compound & space group & functional & remark & energy relative to the composition-weighted average of Ca$_2$OsO$_6$ and Ba$_2$OsO$_6$ in their P$\bar{3}$ forms [meV/atom] \\
\hline
OsCaBaO$_6$ & P3 & HSE06 hybrid DFT & doubtful: it includes the strain energy of another functional's geometry & 35.12 \\